First-principles data

Task: estimate the r²SCAN+rVV10 result for HfO2 (Pca2₁) doped with Ti at 6.25% of the cation sublattice ((111) growth plane, +3% biaxial strain, disorder represented by a single quasi-random Hf30Ti2O64 supercell) (remark: not checked against measurements).
Answer: mean optical dielectric constant 4.80

Task: estimate the r²SCAN+rVV10 result for t-phase ZrO2 (space group P42/nmc) with 6.25 cation% Ba and 6.25 cation% W (fully relaxed, single Zr28Ba2W2O64 SQS) (remark: not checked against measurements; the tetragonal cell is distorted, and is tetragonal only on average).
Answer: mean optical dielectric constant 5.08

Q: What does r²SCAN+rVV10 give for Ni-doped monoclinic HfO2 (P21/c) with Ni on 6.25% of cation sites and charge-compensating vacancies on 3.12% of O sites (fully relaxed, single Hf30Ni2O62 SQS) (remark: not checked against measurements)?
A: The mean optical dielectric constant is 4.54.

Task: estimate the r²SCAN result for tetragonal (P42/nmc) HfO2 with Sr on 6.25% of the cation sites and compensating vacancies on 3.12% of the O sites (clamped to the polar phase's (111) plane at -2% biaxial strain, in its own lowest orientation, one quasi-random Hf30Sr2O62 cell) (remark: not checked against measurements; the tetragonal cell is distorted, and is tetragonal only on average).
Answer: mean optical dielectric constant 4.59

Q: What does LDA give for Ba-doped monoclinic Hf0.25Zr0.75O2 (P21/c) with Ba on 6.25% of cation sites and charge-compensating vacancies on 3.12% of O sites (fully relaxed, single Zr23Hf7Ba2O62 SQS) (remark: not checked against measurements)?
A: The mean optical dielectric constant is 5.19.

Q: What does HSE give for polar orthorhombic (Pca21) Hf0.5Zr0.5O2 with In on 12.5% of the cation sites and Ta on 12.5% of the cation sites (stress-free, one quasi-random Hf12Zr12In4Ta4O64 cell) (remark: not checked against measurements)?
A: The mean optical dielectric constant is 4.59.

Q: What does r²SCAN+rVV10 give for charge-compensated Ca-doped tetragonal Hf0.5Zr0.5O2 (P42/nmc) with Ca on 3.12% of cation sites and vacancies on 1.56% of O sites (epitaxial constraint: polar phase (111), biaxial strain +2%, orientation of lowest energy for this phase, 1 SQS, Zr16Hf15CaO63) (remark: not checked against measurements; the tetragonal cell is distorted, and is tetragonal only on average)?
A: The mean optical dielectric constant is 4.83.

Task: estimate the HSE result for lanthanum–aluminum co-doped tetragonal ZrO2 (P42/nmc), on 6.25% and 6.25% of cation sites respectively, with 3.12% of O sites vacant as compensation (fully relaxed, single Zr28La2Al2O62 SQS) (remark: not checked against measurements; the tetragonal cell is distorted, and is tetragonal only on average).
Answer: mean optical dielectric constant 4.57

Q: What does r²SCAN+rVV10 give for Ce-doped tetragonal ZrO2 (P42/nmc) with 6.25% of the cation sites substituted (epitaxial constraint: polar phase (001), biaxial strain +2%, orientation of lowest energy for this phase, 1 SQS, Zr30Ce2O64) (remark: not checked against measurements; the tetragonal cell is distorted, and is tetragonal only on average)?
A: The mean optical dielectric constant is 4.95.

Q: What does r²SCAN give for the P21/c monoclinic phase of ZrO2 with La dopants on 12.5% of cation sites and Ta co-dopants on 12.5% (fully relaxed, single Zr24La4Ta4O64 SQS) (remark: not checked against measurements)?
A: The mean optical dielectric constant is 4.91.

Q: What does LDA give for HfO2:(Ba,Nb) in the polar Pca2₁ phase, on 3.12% and 6.25% of cation sites respectively (fully relaxed, single Hf29Nb2BaO64 SQS) (remark: not checked against measurements)?
A: The mean optical dielectric constant is 5.30.

Q: What does HSE give for Dy-doped monoclinic ZrO2 (P21/c) with Dy on 18.8% of cation sites and charge-compensating vacancies on 4.69% of O sites (fully relaxed, single Zr26Dy6O61 SQS) (remark: not checked against measurements)?
A: The mean optical dielectric constant is 4.31.

Task: estimate the r²SCAN+rVV10 result for HfO2:(La,Nb) in the polar Pca2₁ phase, on 3.12% and 3.12% of cation sites respectively (fully relaxed, single Hf30LaNbO64 SQS) (remark: not checked against measurements).
Answer: mean optical dielectric constant 4.79

Q: What does GGA-PBEsol give for o-HfO2 (Pca2₁, polar) (relaxed lattice, no epitaxial constraint) (remark: not checked against measurements)?
A: The mean optical dielectric constant is 5.14.

Task: estimate the LDA result for monoclinic (P21/c) ZrO2 with Al on 12.5% of the cation sites and compensating vacancies on 3.12% of the O sites (stress-free, one quasi-random Zr28Al4O62 cell) (remark: not checked against measurements).
Answer: mean optical dielectric constant 5.06

Q: What does r²SCAN give for monoclinic (P21/c) Hf0.75Zr0.25O2 with Sr on 3.12% of the cation sites and compensating vacancies on 1.56% of the O sites (stress-free, one quasi-random Hf23Zr8SrO63 cell) (remark: not checked against measurements)?
A: The mean optical dielectric constant is 4.57.